| crystal | symmetry | case | functional | remark | result |
|---|---|---|---|---|---|
| AuRhSn2 | P-3m1 | (11-20) face, film 10.4 angstroms in thickness | vdW-DF3-opt2 | doubtful: it includes the strain energy of another functional's geometry | surface energy σ 1.1 J/m^2 |
| MgZr2Ir3 | P4/mmm | (101) surface, 12.4 Å film | rMS-RPBEl | - | work function Φ 3.4 eV |